## the aqueous cleavage of the Si-N bond of SiF3-N(SiH3)2 (a cluster model of silicon nitride) by H2PO4⁻, 3 further explicit waters, etchant at 1 mol/L, a second alternative to the lowest path found, associative path
PBE0-D3(BJ)/SMD//B3LYP-D4 results
remark: this method missed its lab check; ωB97M-V's Si-N barriers are far below those from measured etch rates
Gibbs energy of activation at 25 °C taken as the largest increase from the reactants or any preceding minimum: 43.8 kJ/mol

## an isolated pair of neutral Ca and Rb atoms, lowest electronic state found, classical scattering by the repulsive part of the potential, by centre-of-mass energy
scalar-relativistic MP2 results
remark: not checked against measurements
σMT(E = 100 eV): 4.54 Å²
σMT(E = 300 eV): 2.58 Å²
σMT(E = 1000 eV): 1.24 Å²

## dissociation of adsorbed CNH into adsorbed CN and H on Ir(111)
harmonic transition-state theory on rev-vdW-DF2 results
remark: this method missed its lab check on barriers
log10 of the forward rate constant in s⁻¹ at 200 °C: 0.0
log10 of the forward rate constant in s⁻¹ at 300 °C: 2.0
log10 of the forward rate constant in s⁻¹ at 400 °C: 3.4
log10 of the reverse rate coefficient in s⁻¹ per surface site at 300 °C, for unit coverages of the reacting species: 5.7

## gaseous C2F6, name: hexafluoroethane
r2SCAN-D4//ωB97X-D3(BJ) results
adiabatic ionisation potential (AIP): 11.92 eV

## theta-CuAl2 (I4/mcm), Ta on Cu's site
PBEsol results
remark: not checked against measurements
trace of the relaxation volume tensor: 14.1 Å3
slope of the defect formation energy versus biaxial strain in the (001) plane (tensile positive): -111 meV/%
formation energy change per unit tensile strain under [100] uniaxial stress: -36 meV/%

## HCl on Si-terminated Mo3Si(110)
optB88-vdW//rev-vdW-DF2 results
remark: the same calculation in rev-vdW-DF2 missed its lab check
energy of adsorption (negative = exothermic): -0.30 eV

## a-InGaZnO4 at a low density of 4.75 g/cm³, O atom (bonded to 1 In and 2 Ga at 1.83 to 2.27 Å), pristine structure from quench run 3
HSE06 on r2SCAN geometries results
remark: such values missed their lab check; a learned potential made the glass
C_Q(¹⁷O): 5.22 MHz

## tetragonal (P42/nmc) HfO2 with Sr on 6.25% of the cation sites and compensating vacancies on 3.12% of the O sites, with the dopants filling adjacent cation planes in turn, normal to the polar phase's b axis, stress-free, Hf30Sr2O62 cell
r2SCAN+rVV10 results
remark: the tetragonal cell is distorted, and is tetragonal only on average
Z*(Sr), mean: 2.59 e
Z*(Hf), mean: 5.21 e
Z*(O), mean: -2.61 e

## gaseous Fe(O2CH)⁺, quintet, cation of: (formato)iron
ωB97X-D3(BJ) results
Fe(center)–O(ligand) distance: 1.955 Å
O–Fe–O angle: 68 °

## clean ruthenium (0001) surface, reaction HfI4 → HfI4* (between the inhibitors) at a full inhibitor layer of 3-hexyne (bound by hexyne → C6H9* + ½ H2; 3.2 per nm²), less one molecule per cell,, 1.57 nm² supercell
rev-vdW-DF2//r2SCAN+rVV10 results
remark: not checked against measurements; the inhibitors move aside, over an unknown barrier
reaction energy with the products still adsorbed, referenced to the separated reactants: -2.70 eV

## clean C54-TiSi2(001), F atom (bonded to W; F-W 1.95 Å; one of 2 alike) of intact adsorbed WF6, adsorption density 0.64 nm⁻²
PBEsol ΔSCF on r2SCAN+rVV10 geometries results
remark: its lab check passed, but had no case like this; the thin slab distorts; the surface is metastable, as it has a lower form; at best metastable, as a reacted form is lower
F 1s core-level binding energy relative to EF (calibrated against one experimental peak): 683.59 eV

## substrate-free ZrO2 film 6 cation layers thick, cut parallel to the (010) plane of the monoclinic P21/c crystal, double-sided H2O adsorption, 4 per side per 27 Å² cell
PBEsol on r2SCAN+rVV10 geometries results
remark: not checked against measurements; some molecules are loosely bound and turn easily; sensitive to the arrangement of H
absolute vacuum-level difference between the two surfaces: 0.02 eV

## Ga-doped tetragonal (P42/nmc) Hf0.75Zr0.25O2 with Ga on 6.25% of cation sites and compensating vacancies on 1.56% of O sites, fully relaxed, single Hf23Zr7Ga2O63 SQS
r2SCAN+rVV10 results
remark: not checked against measurements; the tetragonal cell is distorted, and is tetragonal only on average
theoretical band-gap energy (counting any defect levels): 4.65 eV

## the reaction Ni(tmeda)Cl* → Ni(tmeda)* + Cl* on Al/Ni-terminated NiAl(110), tmeda: tetramethylethylenediamine
harmonic transition-state theory on rev-vdW-DF2 results
remark: this method missed its lab check on barriers; no saddle, as the path falls straight to the products
log10 of the forward rate constant in s⁻¹ at 200 °C: 11.1
log10 of the forward rate constant in s⁻¹ at 300 °C: 11.3
log10 of the forward rate constant in s⁻¹ at 400 °C: 11.6
log10 of the reverse rate coefficient in s⁻¹ per surface site at 300 °C, for unit coverages of the reacting species: 11.2

## gas-phase electron-impact dissociative ionization e + VO(NH2) → VO⁺ + NH2 + 2e
r2SCAN-D4//ωB97X-D3(BJ) results
remark: not checked against measurements
thermochemical reaction threshold ΔE(0 K): 10.77 eV

## gaseous Ru(CO)(CNMe), name: carbonyl(methyl isocyanide)ruthenium
B2GP-PLYP-D3(BJ)//ωB97X-D3(BJ) results
remark: a ground state's spin is unsure
electronic energy difference (triplet minus singlet): 0.36 eV

## Mo(N(CH3)2)4 adsorbed on Mo(110) precovered with 3.4 N(CH3)2 per nm², surface cell area 1.75 nm²
r2SCAN+rVV10//rev-vdW-DF2 results
remark: the same calculation in rev-vdW-DF2 missed its lab check on clean surfaces
energy of adsorption (negative = exothermic): -1.27 eV

## monoclinic ZrO2, space group P21/c, doped with indium (12.5% of cation sites) and containing 3.12% compensating oxygen vacancies, fully relaxed, single Zr28In4O62 SQS
r2SCAN+rVV10 results
remark: not checked against measurements
mean optical dielectric constant: 4.74

## a-InZnO (In:Zn = 1:3), Zn atom (bonded to 4 O; 3.45 Å from the defect) at interstitial H (charge -1; as a hydroxyl; nearest metals Zn at 2.3 Å, Zn at 2.3 Å, Zn at 2.4 Å, Zn at 2.5 Å and Zn at 2.7 Å)
LAK on r2SCAN geometries results
remark: such values missed their lab check; a learned potential made the glass; it may ionize in a larger cell; metals trap two of the electrons, and in HSE06 such forms are almost never as stable as charge +1; includes a lasting rearrangement of the glass
electric quadrupole interaction constant C_Q(⁶⁷Zn): 16.1 MHz

## SiClCH3* → CH3* + SiCl* on Ru/Si-terminated RuSi(110) with the CsCl structure
optB88-vdW//rev-vdW-DF2 results
remark: not checked against measurements
ΔEr (each adsorbed species calculated separately): 0.80 eV

## amorphous SiO2 with 2.1 OSiMe3 and 2.1 OH per nm², surface O atom (bonded to H and Si; accepting an H bond from O, donating an H bond to O; 3.8 Å below the surface's top heavy atom)
PBEsol ΔSCF on r2SCAN+rVV10 geometries results
remark: its lab check passed, but had no case like this; one small patch, and a learned potential made the glass; the surface is metastable, as it has a lower form
O 1s core ionization energy (vacuum-level reference, calibrated using one measured peak): 538.04 eV
O 1s CLS relative to the substrate component: 0.50 eV

## Si-terminated fluorite CoSi2(111) with one adsorbed Si atom per cell, termination with the outermost layer 0.77 Å above the (Co) layer beneath it, 147 Å² surface supercell
r2SCAN results
mean length of the Co–Si bonds joining the added atoms to the substrate: 2.54 Å
d_avg of Si–Si bonds between added and substrate atoms: 2.45 Å

## a free-standing (001) film of 6 cation layers cut from tetragonal (P42/nmc) HfO2, indexed on a 3.6 × 3.6 × 5.2 Å cell, with 1 H2O taken up on each face per 25 Å² cell
one-shot HSE06 on r2SCAN+rVV10 orbitals and geometries results
remark: the same calculation in r2SCAN+rVV10 missed its lab check; the film left that phase as it relaxed, and what it became depends on the search
integral adsorption energy per H2O, starting from the uncovered film (negative for exothermic uptake): -1.950 eV

## V_O defect in the interface region of a-HfO2 on a-In2O3, z = 6.5 Å into a-In2O3 (z = 0 at interface 1), bonding neighbors: 4 In
TASK results
remark: one site in one model; a charge may be bound only by the small cell; a lower structure may be missing; the same calculation in HSE06 missed its lab check
effective Hubbard correlation energy U of the defect at charge +1: -0.40 eV